First-principles data

At the r2SCAN meta-GGA level, an In atom (bonded to 5 O; to 6 O without the defect; 3.32 Å from the defect) at an O vacancy (charge 0; the missing O was bonded to 1 In and 2 Ga; nearest metals In at 1.7 Å, Ga at 1.8 Å, Ga at 2.8 Å, Ga at 3.1 Å and In at 3.3 Å) in amorphous indium-gallium oxide (1:2 In:Ga) (remark: such values missed their lab check, which had only other elements; a learned potential made the glass; includes a lasting rearrangement of the glass) shows a quadrupole coupling C_Q of ¹¹⁵In of 163 MHz and a field-gradient asymmetry η of 0.38.

At the r²SCAN+rVV10 level, the band of the scissor of AsH2 bonded to Si (one mode per cell) at the reacting site after the step AsH3(g) → AsH2* + H* (at an adatom and the nearest rest atom (bare Si and bare Si)) on clean Si(111)-2×2 with adatoms (1.5 nm² cell) (remark: not checked against measurements; the product may have lower forms) shows an infrared intensity (per cell, field normal to the surface) of 2.1 km/mol.

At the harmonic transition-state theory on rev-vdW-DF2 level, the reaction SiH3N(CH3)2* → N(CH3)2* + SiH3* on Ni-terminated δ-Ni2Si(100) (axes b < a < c) precovered with 3.8 N(CH3)2 per nm² (1.05 nm² cell) (remark: this method missed its lab check on clean surfaces' barriers; the surface itself rearranges; the layer rearranges into a higher form than its reference, and a lower one may exist; the barrier may be too high, as the path starts above the reactants' lowest state; may be too fast, as any rise to the separated fragments isn't counted) shows a log10 of the forward rate constant in s⁻¹ (200 °C) of -10.2, a log10 of the forward rate constant in s⁻¹ (300 °C) of -6.4 and a log10 of the forward rate constant in s⁻¹ (400 °C) of -3.8.

According to ωB97M-V/SMD//B3LYP-D4, the breaking of the Al-N bond in a cluster model of AlN, AlCl2(H2O)-NHAl(OH)2(H2O), on reaction with HCl in the aqueous phase (3 further explicit waters, etchant at 1 mol/L, its parts already together, a path on which the metal first binds the new group) (remark: this method missed its lab check; includes the metal's uptake of water; the metal may hold too few waters; forms with a further bridge, which can be much lower, were left out) has a Gibbs energy of the first transition state relative to the separated reactants (Al-Cl forms, 25 °C) of -10.5 kJ/mol, a Gibbs energy of the intermediate relative to the separated reactants (with the bond whole and a new group other than water on the metal, 25 °C) of -21.3 kJ/mol, a Gibbs energy of the second transition state relative to the separated reactants (Al-N breaks, 25 °C) of 36.6 kJ/mol and a Gibbs energy of the product complex relative to the separated reactants (25 °C) of -74.9 kJ/mol.

At the RPBE on r²SCAN geometries level, vacancy-mediated migration of Cr in hexagonal TiB2 (P6/mmm, No. 191) (on Ti's site, paired with a vacancy of Ti) (remark: the same calculation in r2SCAN missed its lab check; may not be converged with the cell's size) shows an activation energy of diffusion at a fixed vacancy concentration of 5.07 eV.

According to r²SCAN+rVV10 on rescaled rev-vdW-DF2 geometries, substitutional Zn at the Mo site 2.3 Å below the Mo/Si-terminated (110) surface of tetragonal MoSi2 (remark: the same calculation in rev-vdW-DF2 missed its lab check on pure metals) has a substitution energy (Zn taken from solid Zn, Mo returned to solid Mo) of 3.73 eV and a segregation energy (from the like site 4.6 Å deep, negative if this site is favored) of -0.29 eV.

At the r2SCAN meta-GGA level, a freestanding 1.84 nm (10-10) film of trigonal Cu2Al3 (P-3m1, No. 164) (16 atomic layers, both faces Al-terminated) shows a relaxed interlayer spacing (layers 1 and 2 from the top) of 1.183 Å, a relaxed interlayer spacing (layers 2 and 3 from the top) of 1.215 Å and a relaxed interlayer spacing (layers 3 and 4 from the top) of 1.209 Å.

According to HSE06-D3(BJ)//r²SCAN+rVV10 with a ωB97M-V cluster correction, the etch step (*Ge)2(*SiH)Ge• + COF2(g) → (*Ge)2(*SiH)GeF + COF(g) (the dangling bond taking F from COF2) on H-covered Si0.5Ge0.5(100) surface (2×1, 1 H on each dimer atom) (1.22 nm² cell) (remark: not checked against measurements; one random arrangement of the alloy) has an adsorption energy before reaction (negative if bound) of -0.20 eV, a reaction energy (from the separated reactants to the separated products) of 0.51 eV, a reaction energy (from the separated reactants to the adsorbed products, before desorption) of 0.24 eV and a desorption energy of the gaseous product of 0.27 eV.

According to rev-vdW-DF2//r²SCAN+rVV10, the reaction O-ZrCl3* + H2O → O-ZrCl2(OH)* + HCl (co-reactant's ligand exchange; following O-H* + ZrCl4 → O-ZrCl3* + HCl; the grafted Zr is bonded to one O and one OH of the surface) on amorphous HfO2 with 6.7 OH per nm² (1.19 nm² cell) (remark: r2SCAN+rVV10 missed its lab check on barriers; a higher saddle may lie on the way; one patch of a glass that a learned potential made; the barrier may be largely the molecule's release from another site; the saddle may be that of another motion) has an activation barrier (from the adsorbed state) of 1.10 eV, a transition-state energy (relative to the separated reactants) of 0.12 eV, a reverse barrier (from the adsorbed products) of 0.15 eV and an overall barrier (largest rise from any state to a later one, desorption included) of 1.34 eV.

At the r²SCAN with a full core hole level, an O atom (of a hydroxyl; neighbours Ga at 2.02 Å (which has 5 O), Ga at 2.15 Å (5 O), In at 2.32 Å (6 O); H at 0.991 Å; 0.99 Å from the defect) at interstitial H (charge +1; as a hydroxyl; nearest metals Ga at 2.5 Å, Ga at 2.6 Å, In at 2.8 Å, Ga at 2.8 Å and Ga at 2.8 Å) in amorphous In-Ga oxide (In:Ga = 1:5) (1 eV broadening, energy scale calibrated to ZnO's measured peak) (remark: such values missed their lab check; a learned potential made the glass; includes a lasting rearrangement of the glass) shows an onset of the O K-edge absorption (where the cross-section reaches 0.25 Mb) of 533.72 eV, a centroid of the O K-edge absorption (over 528 to 548 eV) of 539.64 eV, a peak energy of the O K-edge absorption (1st of 2 peaks) of 536.7 eV and a peak energy of the O K-edge absorption (2nd of 2 peaks) of 540.3 eV.

According to ωB97M-V//ωB97X-D3(BJ), the gas-phase dissociation As(NH2)(OtBu)2⁻ → As(NH2)(OtBu) + OtBu⁻ (remark: not checked against measurements; the ion is at best metastable) has a dissociation energy at 0 K of 1.34 eV.

According to r²SCAN+rVV10, an individual W adatom at the Ru(0001) B-step with triangular microfacets (remark: this method missed its lab check on metal adatoms; the adatom is metastable, as it's lower once it enters or rearranges the surface; the slab's magnetism may be an artefact) has an adsorption energy at the step's foot, from the free atom (negative if bound) of -7.376 eV.